W6RuC7 [#194] by DFT-r2SCAN → work of adhesion to Ni(001) by r2SCAN 5.90 J/m², wetting ratio with Ni(001) by r2SCAN 1.15
SrZrO3(100) (Pm-3m) covered by Ge(100) (Fd-3m) by r²SCAN+rVV10 → shortest distance across 1.94 Å, interface dipole 3.05 eV
film of TaB2 on CdSe(10-10) by DFT-r2SCAN → interface energy 0.724 J/m²
GaN(10-10) (P63mc) covered by Ni2B(101) (I4/mcm) by r²SCAN+rVV10 → shortest distance across 1.45 Å, interface dipole 0.280 eV
YF3(010) (Pnma) covered by CaCl2(100) (Pnnm) by r²SCAN+rVV10 → work of separation 0.589 J/m², shortest distance across 2.27 Å, interface dipole 0.944 eV
Zr6Re6AlSi5 [#189] by DFT-r2SCAN → formation energy -0.75 eV per atom
LiZnP(110) (F-43m) covered by TiN(100) (Fm-3m) by r²SCAN+rVV10 → shortest distance across 2.10 Å, interface dipole -0.572 eV
Os on a-SiO2 by r²SCAN with HSE06 band edges (remark: a learned potential made the glass; doubtful) → hole barrier 4.60 eV